DFT results

Crystal; Case; Theory; Remark; Rh 3d5/2 core-level binding energy relative to E_F (calibrated against one experimental peak) [eV]; Rh 3d5/2 core-level shift with respect to the substrate line [eV]
bare Rh(111); "surface Rh atom (bonded to 9 Rh, and to Sn of the adsorbate; level with the adsorbate-free surface's top heavy atom; one of 2 alike) beside intact adsorbed Sn(NMe2)4, coverage 1.01 per nm²"; RPBE ΔSCF on r2SCAN+rVV10 geometries; "its lab check passed, but had no case like this; partly dissociated, with a bond stretched by over 18%; at best metastable, as a reacted form is lower"; 306.79; -0.43